Relaxed structures from a DFT study of the aqueous equilibrium [Hf(OH)4(H2O)2] + C8H6O4 ⇌ [Hf(C8H4O4)(OH)2(H2O)3] + H2O; ligand, in any protonation state: phthalate

They can include metastable forms and fragments. Learned potentials proposed many of the starting structures.

A dissolved species (8 C, 14 H, 1 Hf and 10 O atoms, singlet), relaxed in B3LYP-D4 in a continuum of water:
33
pbc="F F F"
Hf -0.327 -0.118 2.329
O 0.206 0.404 0.291
C 0.013 1.308 -0.601
O -0.493 2.424 -0.35
C 0.437 0.967 -1.996
C 0.853 1.993 -2.859
C 1.287 1.7 -4.152
C 1.299 0.373 -4.596
C 0.877 -0.655 -3.748
C 0.442 -0.369 -2.449
C -0.074 -1.487 -1.57
O 0.77 -2.283 -1.069
O -1.322 -1.552 -1.398
H 0.849 3.023 -2.499
H 1.618 2.505 -4.812
H 1.635 0.137 -5.609
H 0.875 -1.69 -4.101
O 0.676 -1.946 1.532
O -1.429 1.844 2.011
O -2.055 -0.951 1.067
O 0.538 -1.418 4.065
O 1.206 1.074 2.855
O -1.719 -0.239 3.785
H -2.62 -1.625 1.475
H 0.16 -1.173 4.925
H -1.146 2.239 1.128
H 0.63 -2.784 2.018
H -2.602 0.143 3.683
H 1.448 1.213 3.781
H -2.398 1.788 1.993
H -1.834 -1.264 0.143
H 1.503 -1.426 4.179
H 0.698 -2.155 0.548

A dissolved species (8 C, 12 H, 1 Hf and 9 O atoms, singlet), relaxed in B3LYP-D4 in a continuum of water:
30
pbc="F F F"
Hf -0.871 -2.281 1.403
O -1.699 1.396 -0.204
C -0.709 1.941 0.267
O -0.721 2.558 1.442
C 0.598 2.023 -0.444
C 1.242 3.262 -0.545
C 2.397 3.392 -1.321
C 2.911 2.283 -1.997
C 2.278 1.041 -1.891
C 1.127 0.897 -1.109
C 0.545 -0.475 -0.921
O 0.21 -0.778 0.281
O 0.445 -1.252 -1.89
H 0.82 4.132 -0.039
H 2.889 4.363 -1.401
H 3.815 2.381 -2.603
H 2.693 0.167 -2.396
O -0.759 -3.262 -0.677
O -2.18 -3.753 1.794
O -1.181 -1.129 3.026
O 0.821 -3.154 2.032
O -2.586 -1.113 0.388
H -0.327 -2.617 -1.31
H -2.381 -0.171 0.188
H -2.505 -4.428 1.184
H 1.702 -2.755 2.039
H -1.919 -0.513 3.125
H -1.618 2.522 1.829
H -1.589 -3.555 -1.085
H -3.447 -1.122 0.836

A dissolved species (8 C, 10 H, 1 Hf and 8 O atoms, singlet), relaxed in B3LYP-D4 in a continuum of water:
27
pbc="F F F"
Hf -0.262 2.12 0.912
O -1.507 0.41 0.954
C -1.776 -0.721 0.387
O -2.815 -1.348 0.614
C -0.739 -1.313 -0.539
C -0.396 -2.654 -0.303
C 0.561 -3.303 -1.083
C 1.158 -2.626 -2.149
C 0.794 -1.307 -2.423
C -0.131 -0.627 -1.615
C -0.428 0.799 -2.019
O -0.271 1.734 -1.132
O -0.747 1.045 -3.184
H -0.884 -3.186 0.516
H 0.831 -4.338 -0.863
H 1.902 -3.125 -2.774
H 1.243 -0.784 -3.269
O 1.413 0.505 1.055
O -0.319 1.864 3.146
O -1.687 3.505 0.93
O 1.291 3.35 1.016
H 1.193 -0.431 1.192
H 2.186 0.69 1.612
H -0.707 1.055 3.519
H 0.482 2.056 3.662
H -2.638 3.375 0.811
H 2.252 3.256 1.028

A dissolved species (8 C, 12 H, 1 Hf and 9 O atoms, singlet), relaxed in B3LYP-D4 in a continuum of water:
30
pbc="F F F"
Hf 1.903 -0.442 0.45
O 0.405 0.052 -1.039
C -0.48 0.989 -0.929
O -0.203 2.188 -1.11
C -1.875 0.587 -0.556
C -2.936 1.286 -1.148
C -4.261 0.952 -0.862
C -4.535 -0.083 0.036
C -3.485 -0.782 0.634
C -2.148 -0.463 0.353
C -1.088 -1.254 1.082
O 0.009 -0.641 1.414
O -1.31 -2.432 1.382
H -2.713 2.088 -1.853
H -5.076 1.5 -1.34
H -5.568 -0.347 0.274
H -3.698 -1.581 1.345
O 2.892 -0.558 -1.673
O 2.266 1.789 -0.015
O 4.223 -0.394 0.577
O 2.416 0.067 2.358
O 2.039 -2.436 0.397
H 2.226 -0.55 -2.38
H 3.48 -1.308 -1.86
H 1.493 2.19 -0.487
H 2.469 2.363 0.74
H 4.719 0.126 -0.077
H 4.5 -0.073 1.452
H 1.692 0.11 2.998
H 2.645 -2.942 -0.162

A dissolved species (8 C, 12 H, 1 Hf and 9 O atoms, singlet), relaxed in B3LYP-D4 in a continuum of water:
30
pbc="F F F"
Hf 1.64 -0.651 -2.124
O 0.029 0.14 -0.833
C -1.121 -0.222 -0.487
O -1.787 -1.097 -1.17
C -1.72 0.356 0.729
C -3.113 0.443 0.871
C -3.661 1.047 2.002
C -2.817 1.556 2.995
C -1.427 1.457 2.867
C -0.864 0.854 1.739
C 0.638 0.646 1.66
O 1.049 -0.522 1.909
O 1.369 1.626 1.357
H -3.759 0.058 0.081
H -4.745 1.126 2.107
H -3.243 2.03 3.882
H -0.776 1.836 3.658
O 2.748 0.86 -0.823
O 1.877 -1.87 -0.209
O 0.025 -1.754 -2.782
O 1.588 0.75 -3.535
O 3.164 -1.737 -2.785
H 2.744 -2.278 -0.061
H 3.559 -2.542 -2.424
H 0.1 -2.646 -3.151
H 2.052 1.594 -3.614
H 2.312 1.165 0.026
H -1.153 -1.456 -1.93
H 1.627 -1.402 0.641
H 3.664 0.633 -0.594

A dissolved species (8 C, 16 H, 1 Hf and 11 O atoms, singlet), relaxed in B3LYP-D4 in a continuum of water:
36
pbc="F F F"
Hf 1.62 0.125 -1.305
O 0.445 -1.707 1.707
C -0.374 -0.98 1.092
O -0.105 -0.379 -0.002
C -1.759 -0.787 1.633
C -2.406 -1.844 2.287
C -3.716 -1.694 2.747
C -4.384 -0.479 2.561
C -3.741 0.585 1.92
C -2.429 0.441 1.457
C -1.704 1.616 0.84
O -0.781 2.139 1.523
O -2.049 1.992 -0.316
H -1.882 -2.793 2.416
H -4.218 -2.527 3.246
H -5.408 -0.356 2.921
H -4.257 1.539 1.79
O 3.269 -1.174 -2.432
O 1.829 0.994 -3.515
O 0.578 -1.251 -2.397
O 3.396 1.179 -1.364
O 1.679 1.524 0.65
O 0.22 1.836 -1.657
O 2.471 -1.297 0.189
H 3.481 1.824 -0.649
H -0.658 1.958 -1.182
H 4.148 -0.862 -2.156
H 0.919 -1.579 -3.241
H 2.71 1.395 -3.598
H 3.318 -1.085 0.611
H 0.784 1.786 0.995
H 3.245 -2.122 -2.227
H 1.747 0.367 -4.252
H 2.126 1.092 1.394
H 1.792 -1.537 0.906
H 0.094 2.062 -2.592

A dissolved species (8 C, 14 H, 1 Hf and 10 O atoms, singlet), relaxed in B3LYP-D4 in a continuum of water:
33
pbc="F F F"
Hf 0.748 1.438 1.944
O -0.367 1.818 -2.01
C -1.048 0.847 -1.731
O -2.201 0.93 -1.071
C -0.744 -0.546 -2.206
C -1.305 -0.938 -3.427
C -1.027 -2.202 -3.954
C -0.186 -3.079 -3.264
C 0.374 -2.69 -2.047
C 0.101 -1.427 -1.503
C 0.707 -1.04 -0.188
O 0.325 0.085 0.295
O 1.534 -1.79 0.372
H -1.959 -0.249 -3.967
H -1.47 -2.499 -4.907
H 0.033 -4.068 -3.674
H 1.029 -3.369 -1.499
O -0.05 2.963 0.833
O -1.665 1.344 2.167
O 0.727 2.346 3.746
O -0.055 -0.442 3.194
O 2.371 -0.213 2.311
O 2.572 2.202 1.409
H 0.639 -0.891 3.703
H -0.007 2.885 -0.133
H 2.544 3.091 1.03
H -2.101 0.532 1.861
H 0.139 2.106 4.475
H 2.176 -0.934 1.64
H -1.923 2.034 1.532
H 3.227 0.166 2.055
H -2.368 1.857 -0.81
H -0.772 -0.263 3.824

A dissolved species with 12 outer waters (8 C, 34 H, 1 Hf and 20 O atoms, singlet), relaxed in B3LYP-D4 in a continuum of water:
63
pbc="F F F"
Hf -0.003 0.581 -1.022
O -1.144 -1.129 -0.418
C -1.726 -2.126 -0.981
O -2.897 -2.454 -0.731
C -0.906 -2.984 -1.912
C -0.749 -4.322 -1.517
C 0.038 -5.204 -2.259
C 0.644 -4.764 -3.44
C 0.442 -3.455 -3.872
C -0.315 -2.543 -3.117
C -0.495 -1.166 -3.711
O -0.511 -0.14 -2.919
O -0.61 -1.048 -4.935
H -1.238 -4.666 -0.603
H 0.169 -6.234 -1.919
H 1.259 -5.445 -4.032
H 0.885 -3.118 -4.811
O 1.748 -0.853 -1.168
O 0.418 0.567 1.133
O -1.503 1.892 -0.942
O 1.397 1.969 -1.454
H 1.805 -1.726 -0.708
H 2.643 -0.425 -1.137
H 0.574 -0.33 1.567
H 1.125 1.204 1.481
H -2.476 1.711 -0.9
H 2.348 1.748 -1.474
O -4.272 3.964 0.741
H -3.292 4.025 0.858
H -4.629 3.928 1.642
O 2.139 2.305 2.061
H 1.784 2.513 2.96
H 1.89 3.073 1.48
O 0.833 -1.769 2.26
H -0.004 -2.163 2.553
H 1.169 -2.372 1.557
O -4.248 -0.727 0.931
H -3.736 -1.362 0.371
H -3.693 -0.586 1.713
O 1.274 4.136 0.255
H 0.327 4.181 0.515
H 1.297 3.423 -0.431
O -1.488 3.862 0.903
H -1.47 3.176 0.182
H -1.444 3.314 1.717
O -1.315 1.911 2.925
H -2.128 1.467 3.208
H -0.876 1.3 2.295
O 4.583 1.279 1.449
H 4.713 0.484 1.989
H 3.721 1.66 1.755
O -4.194 1.545 -0.668
H -4.333 2.348 -0.117
H -4.259 0.778 -0.052
O 0.825 2.787 4.425
H -0.013 2.442 4.036
H 1.042 2.174 5.144
O 3.935 0.686 -1.112
H 4.249 0.875 -0.188
H 4.728 0.533 -1.647
O 1.876 -3.22 0.147
H 1.334 -3.886 -0.309
H 2.752 -3.624 0.252

A dissolved species with 12 outer waters (8 C, 34 H, 1 Hf and 20 O atoms, singlet), relaxed in B3LYP-D4 in a continuum of water:
63
pbc="F F F"
Hf 0.089 0.775 -1.044
O -0.798 -1.114 -0.646
C -0.908 -2.35 -0.969
O -1.747 -3.1 -0.437
C 0.051 -2.903 -1.988
C 0.652 -4.135 -1.686
C 1.58 -4.715 -2.552
C 1.889 -4.082 -3.759
C 1.263 -2.881 -4.092
C 0.358 -2.267 -3.212
C -0.282 -0.991 -3.711
O -0.143 0.09 -3.022
O -0.873 -1.008 -4.8
H 0.394 -4.633 -0.75
H 2.056 -5.661 -2.286
H 2.61 -4.528 -4.448
H 1.481 -2.401 -5.048
O 2.098 -0.335 -1.067
O 0.435 0.738 1.091
O -1.637 1.765 -0.889
O 1.235 2.382 -1.441
H 2.092 -1.292 -0.911
H 2.779 0.067 -0.439
H -0.2 0.339 1.749
H 1.058 1.387 1.545
H -2.507 1.332 -0.702
H 2.156 2.399 -1.733
O -1.322 -0.287 2.804
H -2.032 -0.779 2.309
H -0.957 -0.916 3.444
O -3.185 -1.566 1.324
H -2.704 -2.174 0.702
H -3.841 -2.114 1.78
O 2.094 2.484 2.1
H 1.834 2.618 3.046
H 1.735 3.265 1.606
O 3.804 0.864 0.534
H 3.289 1.424 1.154
H 4.334 0.255 1.098
O 0.905 4.35 0.489
H -0.033 4.223 0.753
H 1.019 3.722 -0.265
O -1.766 3.605 1.139
H -1.677 2.92 0.428
H -1.591 3.134 1.986
O -1.438 2.321 3.601
H -2.199 2.512 4.168
H -1.501 1.359 3.383
O 1.067 2.84 4.611
H 0.138 2.637 4.34
H 1.296 2.16 5.262
O 5.339 -0.913 2.003
H 4.844 -1.362 2.707
H 6.08 -0.487 2.463
O -4.506 2.979 1.314
H -3.576 3.306 1.291
H -4.711 2.878 2.255
O -4.043 0.659 -0.175
H -3.804 -0.106 0.394
H -4.285 1.391 0.436
O -1.567 -3.424 -5.999
H -1.292 -2.581 -5.571
H -0.931 -4.076 -5.667

A dissolved species with 12 outer waters (8 C, 36 H, 1 Hf and 21 O atoms, singlet), relaxed in B3LYP-D4 in a continuum of water:
66
pbc="F F F"
Hf 0.22 -0.074 0.32
O -0.992 0.714 -1.305
C -1.866 1.656 -1.237
O -1.542 2.862 -1.267
C -3.312 1.275 -1.131
C -4.243 2.142 -1.723
C -5.608 1.854 -1.709
C -6.061 0.688 -1.088
C -5.145 -0.182 -0.493
C -3.768 0.09 -0.501
C -2.887 -0.899 0.225
O -1.823 -0.461 0.807
O -3.245 -2.086 0.294
H -3.88 3.046 -2.214
H -6.314 2.54 -2.182
H -7.127 0.454 -1.063
H -5.499 -1.086 0.004
O 1.265 -0.537 -1.599
O 0.847 2.084 0.084
O 2.475 -0.046 0.83
O 0.201 0.417 2.335
O 0.448 -2.108 0.515
H 1.507 0.222 -2.204
H 2.051 -1.15 -1.598
H 0.172 2.62 -0.38
H 1.201 2.646 0.834
H 3.092 0.28 0.122
H 2.702 0.435 1.665
H -0.282 -0.221 2.91
H 1.34 -2.48 0.459
O 1.608 3.609 2.131
H 2.114 2.941 2.641
H 0.7 3.541 2.51
O 3.397 -2.159 -1.713
H 3.588 -2.439 -0.788
H 2.937 -2.925 -2.139
O -0.526 -3.395 -1.7
H -1.084 -4.123 -1.39
H -0.239 -2.923 -0.876
O 1.858 -4.115 -2.859
H 0.978 -3.922 -2.444
H 2.067 -5.024 -2.595
O -1.208 -1.418 3.92
H -1.318 -2.177 3.292
H -0.698 -1.777 4.662
O -1.442 -3.378 1.998
H -0.66 -3.021 1.507
H -2.184 -3.023 1.456
O 2.171 1.444 -3.123
H 2.948 1.536 -2.54
H 1.642 2.274 -3.032
O 2.534 1.226 3.207
H 1.595 0.895 3.077
H 2.871 0.817 4.018
O 3.886 -2.484 1.008
H 3.41 -3.159 1.515
H 3.364 -1.66 1.125
O -0.948 2.828 2.853
H -1.221 2.824 3.782
H -0.593 1.914 2.681
O 4.142 0.606 -1.215
H 5.066 0.8 -0.994
H 4.149 -0.296 -1.592
O 0.502 3.632 -3.026
H -0.221 3.393 -2.403
H 0.887 4.443 -2.662

A dissolved species with 12 outer waters (8 C, 36 H, 1 Hf and 21 O atoms, singlet), relaxed in B3LYP-D4 in a continuum of water:
66
pbc="F F F"
Hf 0.183 0.444 0.387
O -1.352 0.802 -1.069
C -2.307 1.663 -0.932
O -2.128 2.885 -1.061
C -3.67 1.122 -0.622
C -4.747 1.643 -1.352
C -6.042 1.16 -1.156
C -6.272 0.16 -0.209
C -5.207 -0.353 0.533
C -3.896 0.111 0.342
C -2.824 -0.472 1.227
O -1.722 0.171 1.391
O -3.056 -1.548 1.816
H -4.558 2.421 -2.093
H -6.869 1.568 -1.742
H -7.283 -0.219 -0.04
H -5.389 -1.117 1.288
O 1.043 -0.128 -1.63
O 0.548 2.607 -0.374
O 2.397 0.627 0.556
O 0.508 1.272 2.274
O 0.421 -1.554 0.742
H 0.36 -0.477 -2.264
H 1.749 -0.834 -1.614
H -0.307 2.986 -0.689
H 0.9 3.197 0.353
H 3.002 0.606 -0.234
H 2.813 1.29 1.168
H -0.294 1.25 2.816
H 1.234 -1.971 0.418
O 1.453 3.772 1.842
H 2.407 3.552 1.855
H 1.051 2.932 2.184
O 2.808 -2.14 -1.659
H 3.312 -2.233 -0.836
H 2.231 -2.945 -1.707
O 1.078 -4.248 -1.901
H 1.271 -5.01 -1.335
H 0.214 -3.894 -1.575
O 2.553 0.827 4.019
H 1.79 0.918 3.388
H 2.751 -0.121 4.041
O 4.144 0.861 -1.464
H 4.177 0.113 -2.079
H 3.625 1.576 -1.919
O -0.778 -1.34 -3.224
H -0.324 -1.887 -3.882
H -1.024 -1.966 -2.497
O 5.971 1.518 0.535
H 6.453 0.721 0.802
H 5.409 1.236 -0.223
O 3.848 2.329 2.092
H 3.674 1.788 2.894
H 4.694 2.023 1.689
O -1.162 -2.931 -1.049
H -0.71 -2.418 -0.335
H -2.02 -3.241 -0.673
O -3.59 -3.63 0.082
H -3.561 -4.466 0.571
H -3.539 -2.931 0.773
O -0.762 -2.669 2.961
H -0.201 -2.328 2.226
H -1.64 -2.311 2.705
O 2.501 2.785 -2.419
H 2.854 3.687 -2.383
H 1.801 2.757 -1.729
